InAl5As3P3 (P3m1), -0.75% uniaxial strain along [11-20] / r2SCAN (remark: doubtful) / electron band mass: 0.33 m₀
SiCl2F3I (#64), at 2 GPa / rVV10 / electron band mass: 1.20 m₀
CuAlTe2 (I-42d), -3% biaxial strain in the (001) plane / HSE06 (remark: doubtful) / electron band mass: 0.36 m₀
double perovskite NbScBa2O6 (#225) / MGGAC (remark: doubtful) / electron band mass: 0.67 m₀
MgCN2 (magnesium cyanamide) (#166), -2% uniaxial strain along [0001] / TM / electron band mass: 0.97 m₀
Cu2Rb2STe (#38) / MGGAC / electron band mass: 0.41 m₀
BaNb2O6 (barium metaniobate) (#51), +0.8% biaxial strain in the (010) plane / r2SCAN (remark: doubtful: the result may have an error that comes from the set-up or the analysis) / electron band mass: 0.67 m₀
Sr10N4SeS3 (#1), -3% biaxial strain in the (010) plane, other dimensions held / PBEsol / electron band mass: 0.29 m₀
LuSbO4 (#88) / BEEF-vdW / electron band mass: 0.35 m₀
BaSeCl (C2/m) / PBEsol / electron band mass: 1.12 m₀
Mg3CdF8 (Cmmm), +3% biaxial strain in the (100) plane / LDA / electron band mass: 0.54 m₀
NbAlCa2O6 (#225) / BEEF-vdW / electron band mass: 0.94 m₀